Simulation summary

Within DD-PBE0 on HSE06 geometries, the C–C complex (C_Si–C_N) in beta-Si₃N₄ (space group P6₃/m, no. 176) (charge 0, spin 1/2, on the N site with 3 Si at a mean 1.73 Å, about Cs symmetry, nucleus: N with 1 C at 1.53 Å and 2 Si at 1.77 Å, 2.51 Å from the atom with the most spin, mean of 2 alike) is found to have an isotropic hyperfine parameter A_iso of ¹⁴N of 10.3 MHz, a ¹⁴N anisotropic hyperfine constant b (A∥ = a + 2b) of 1.66 MHz and a local spin population from Voronoi analysis of 0.028 electrons. The vacancy–Fe complex (V_N–Fe_Ga) in hexagonal GaN (charge 0, spin 2, about Cs symmetry, nucleus: N with 3 Ga at 1.91 to 1.94 Å and 1 Fe at 2.02 Å, 2.02 Å from the atom with the most spin, mean of 2 alike) was studied in PBEsol on HSE06 geometries, where its isotropic hyperfine parameter A_iso of ¹⁴N equals 3.15 MHz, its ¹⁴N anisotropic hyperfine constant b (A∥ = a + 2b) equals 0.72 MHz, its ¹⁴N quadrupole coupling constant e²qQ/h equals -0.68 MHz and its local spin population from Voronoi analysis equals 0.106 electrons.